Computed values

At the r2SCAN ΔSCF on r2SCAN+rVV10 geometries level, a C atom (in C3H11AlN; bonded to 3 H and N; one of 3 alike) of reacted AlH3(NMe3) (split into C3H11AlN (on Cu) and H (on Cu)) on bare Cu(111) (coverage 1.14 per nm²) (remark: not checked against measurements; other products may be lower) shows an initial-state part of the C 1s shift (relative to C bonded to 3 H and N in gaseous AlH3(NMe3), after adding the adsorbate-free surface's work function) of 1.28 eV.
According to r2SCAN ΔSCF on r2SCAN+rVV10 geometries, a C atom (in C6H16NSi; bonded to H, N and 2 C; one of 2 alike) of reacted SiH3(NiPr2) (split into C6H16NSi (on O) and H (on Mo)) on Mo(110), with half a layer of O in threefold hollows (2×1) (coverage 0.89 per nm²) (remark: not checked against measurements; other products may be lower) has an initial-state part of the C 1s shift (relative to C bonded to H, N and 2 C in gaseous SiH3(NiPr2), after adding the adsorbate-free surface's work function) of 0.95 eV.
At the r2SCAN ΔSCF on r2SCAN+rVV10 geometries level, a C atom (in a molecule with no bond to the surface; bonded to 3 F and C; one of 2 alike) of intact adsorbed hexafluoroacetylacetone (enol) on hydroxyl-terminated α-Al2O3(0001) at a bridging OH coverage of 15.3 nm⁻² (coverage 0.73 per nm²) (remark: not checked against measurements; at best metastable, as a reacted form is lower) shows an initial-state part of the C 1s shift (relative to C bonded to 3 F and C in gaseous Hhfac, 1.32, 1.34, 1.35 and 1.54 Å from its heavy neighbours) of -0.13 eV.
According to r2SCAN ΔSCF on r2SCAN+rVV10 geometries, a C atom (bonded to 3 H and C; one of 3 alike) of intact adsorbed tBuNH2 on bare CoSi2(111), ending in a Si-Co-Si trilayer (coverage 0.91 per nm²) (remark: not checked against measurements) has an initial-state part of the C 1s shift (relative to C bonded to 3 H and C in gaseous tBuNH2, after adding the adsorbate-free surface's work function) of 1.69 eV.
According to r2SCAN ΔSCF on r2SCAN+rVV10 geometries, a C atom (bonded to H, O and 2 C) of intact adsorbed iPrOH on Si(100)-p(2×2) (clean, buckled dimers) (coverage 0.85 per nm²) (remark: not checked against measurements) has an initial-state part of the C 1s shift (relative to C bonded to H, O and 2 C in gaseous iPrOH) of 2.19 eV.
At the r2SCAN ΔSCF on r2SCAN+rVV10 geometries level, a C atom (bonded to 2 H, C and Si) of intact adsorbed Si(nPr)Cl3 on bare (100) face of TiN (coverage 0.86 per nm²) (remark: not checked against measurements; at best metastable, as a reacted form is lower; a bond of the surface opens) shows an initial-state part of the C 1s shift (relative to C bonded to 2 H, C and Si in gaseous Si(nPr)Cl3, after adding the adsorbate-free surface's work function) of -1.01 eV.
At the r2SCAN ΔSCF on r2SCAN+rVV10 geometries level, a C atom (in C8H10O2Ru; bonded to 3 H and C; one of 2 alike) of the adsorbed product of the step Ru(dmbd)(CO)3 → Ru(dmbd)(CO)2* + CO* (dmbd = 2,3-dimethylbutadiene) on bare Ru(0001) (coverage 0.99 per nm²) (remark: not checked against measurements; the product may have lower forms) shows an initial-state part of the C 1s shift (relative to C bonded to 3 H and C in gaseous Ru(dmbd)(CO)3, after adding the adsorbate-free surface's work function) of 0.16 eV.
According to r2SCAN ΔSCF on r2SCAN+rVV10 geometries, a C atom (bonded to H and 2 O) of intact adsorbed HCOOH on amorphous HfO2 with 6.7 OH per nm² (coverage 0.84 per nm²) (remark: not checked against measurements; one small patch, and a learned potential made the glass; at best metastable, as a reacted form is lower) has an initial-state part of the C 1s shift (relative to C bonded to H and 2 O in gaseous HCOOH) of 0.34 eV.
At the r2SCAN ΔSCF on r2SCAN+rVV10 geometries level, a C atom (in CO2; bonded to 2 O, and to C of the surface) of reacted CO2 (turned into C2H3O2 (with CH3 from the slab, on Si)) on α-cristobalite SiO2(101) surface with 2.4 OSi(CH3)3 and 2.4 OH groups per nm² (coverage 0.61 per nm²) (remark: not checked against measurements; one of several forms of this termination; other products may be lower) shows an initial-state term of ΔEB(C 1s) relative to C attached to 2 O in CO2 gas of -1.21 eV.
According to r2SCAN ΔSCF on r2SCAN+rVV10 geometries, a C atom (bonded to 3 H and N; C-N 1.45 Å; one of 4 alike) of intact adsorbed HfCp(NMe2)3 on Ir(111) with a quarter monolayer of O adsorbed at fcc hollows in a (2×2) pattern (coverage 0.98 per nm²) (remark: not checked against measurements) has an initial-state part of the C 1s shift (relative to C bonded to 3 H and N in gaseous HfCp(NMe2)3, after adding the adsorbate-free surface's work function) of 1.65 eV.